## NbSi3C2Ge2 in Cmm2, #35
rev-vdW-DF2 results
remark: doubtful: it includes the strain energy of another functional's geometry
formation energy: 0.28 eV per atom